Calculated properties

The band of the Si-O stretch of OH bonded to Si (mixed with the bend of OH bonded to Si; motion of the slab's own bonds; the lower in wavenumber of 2 such; 2 modes per cell) at the reacting site before the step O-MoOCl3* + NH3 → O-MoOCl2(NH2)* + HCl (earlier: MoOCl4 binds at O-H and loses Cl as HCl) on α-cristobalite SiO2(101) surface with 4.9 single silanol groups per nm² (1.6 nm² per periodic cell) was studied in r2SCAN+rVV10, where its average length of the bonds undergoing the stretching vibration equals 1.632 angstrom and its longitudinal interatomic force constant (Cartesian IFC) of the bond equals 25.7 eV/Å².